Calculated properties

1. manganese tungsten selenide (Mn$_2$WSe$_4$) (P1, #1), 600 K: r²SCAN lattice thermal conductivity 1.5 W/(m K), isotopically pure lattice thermal conductivity 1.5 W/(m K), lattice thermal conductivity in 100 nm grains 1.1 W/(m K), lattice thermal diffusivity 0.79 mm²/s, isochoric heat capacity 1.86 MJ/(m³ K), heat capacity weighted anharmonic linewidth percent of frequency 3.8
2. copper gold selenide (CuAuSe$_4$) (P2$_1$/m, #11): r²SCAN + SOC (remark: The undoped crystal's own electrons and holes change the coefficient by 10 μV/K or more up to 10¹⁹ per cm³ at 300 K, up to 10²⁰ at 600 K and up to 10²⁰ at 900 K, and the second set's often at heavier doping and lower temperature too. Those values, of which some even have their sign reversed, hang on the gap, and on giving electrons and holes the same relaxation time. r2SCAN usually makes a gap too narrow. HSE06 gives these bands a gap of 0.52 eV) undoped conductivity over relaxation time (300 K) 0.18 ×10¹⁸ per Ω m s, undoped conductivity over relaxation time (600 K) 1.4 ×10¹⁸ per Ω m s, undoped conductivity over relaxation time (900 K) 3.5 ×10¹⁸ per Ω m s
3. scandium indium oxide (Sc$_4$In$_2$O$_9$) (P$\bar{3}$c1, #165), valence-band holes: HSE06 + SOC Seebeck coefficient at 600 K (doping 1e+18 per cm³) 810 μV/K, Seebeck coefficient at 600 K (doping 1e+19 per cm³) 612 μV/K, Seebeck coefficient at 600 K (doping 1e+20 per cm³) 414 μV/K, Seebeck coefficient at 600 K (doping 1e+21 per cm³) 219 μV/K
4. Ca2InMoO6 (P21/c): r²SCAN+U and HSE06 highest polar longitudinal frequency 760 cm-1
5. Li$_4$Ca$_2$MgSi$_2$N$_6$ (C2/m, #12), valence-band holes: r²SCAN + SOC highest power factor over relaxation time (300 K) 18 ×10¹⁰ W/(m K² s), highest power factor over relaxation time (600 K) 32 ×10¹⁰ W/(m K² s), highest power factor over relaxation time (900 K) 37 ×10¹⁰ W/(m K² s)
6. wurtzite ZnO (P63mc): r²SCAN elastic constant (C11) 210 GPa, elastic constant (C12) 129 GPa, elastic constant (C13) 114 GPa, elastic constant (C33) 220 GPa, elastic constant (C44) 38.0 GPa [measured: C11 = 210 GPa (single crystal), C12 = 117 GPa (wurtzite, 298 K), C13 = 105 GPa (wurtzite), C33 = 221 GPa (hexagonal, single crystal, 293 K, ultrasonic), C44 = 42.5 GPa (hexagonal (6mm), single crystal)]
7. YIrO4 (P21/c): r²SCAN (remark: has imaginary modes; without LO-TO splitting) top optical phonon 720 cm⁻¹
8. Y$_2$Ag$_2$TeSe$_3$ (Cm, #8), valence-band holes: r²SCAN + SOC Seebeck coefficient at 600 K (doping 1e+18 per cm³) 490 μV/K, Seebeck coefficient at 600 K (doping 1e+19 per cm³) 295 μV/K, Seebeck coefficient at 600 K (doping 1e+20 per cm³) 129 μV/K, Seebeck coefficient at 600 K (doping 1e+21 per cm³) 77 μV/K
9. monoclinic K$_3$YF$_6$, negative charge carriers (e⁻): HSE06 + SOC Seebeck coefficient at 900 K (doping 1e+18 per cm³) -566 μV/K, Seebeck coefficient at 900 K (doping 1e+19 per cm³) -369 μV/K, Seebeck coefficient at 900 K (doping 1e+20 per cm³) -182 μV/K
10. KGa3 (I-4m2): r²SCAN (remark: signs depend on the cell's orientation) piezoelectric strain coefficient (d15) 4.4 pC/N, piezoelectric strain coefficient (d31) -0.1 pC/N
11. monoclinic HfO$_2$ (P2$_1$/c, #14), negative charge carriers (e⁻): r²SCAN + SOC highest power factor over relaxation time (300 K) 7.2 ×10¹⁰ W/(m K² s), highest power factor over relaxation time (600 K) 21 ×10¹⁰ W/(m K² s), highest power factor over relaxation time (900 K) 35 ×10¹⁰ W/(m K² s)
12. calcite-type GaBO$_3$: r²SCAN energy above hull 0.0 meV/atom, cohesive energy 5.85 eV/atom, density 4.98 g/cm³